Computed values

Q: What does r2SCAN meta-GGA give for CaGdO2 (R-3m)?
A: The magnetic moment is 0.00 μB per atom.

Task: estimate the r2SCAN meta-GGA result for Mg₂RhH₆ (Fm3̄m, no. 225).
Answer: density 3.67 g/cm³, energy above competing phases 72 meV/atom, cohesive energy 2.81 eV/atom and states at Fermi level 0.22 per eV per atom